| Formula | System | Method | Remark | Al 2p3/2 core-level shift with respect to the substrate line [eV] |
|---|---|---|---|---|
| non-crystalline Al₂O₃ carrying 7.2 fluorine atoms per nm² of surface | Al atom (bonded to 3 Cl, and to F of the surface) of intact adsorbed AlCl3, coverage 0.90 per nm² | PBEsol ΔSCF on r2SCAN+rVV10 geometries | its lab check passed, but had no case like this; one small patch, and a learned potential made the glass; the surface is metastable, as it has a lower form; a bond of the surface opens | 0.51 |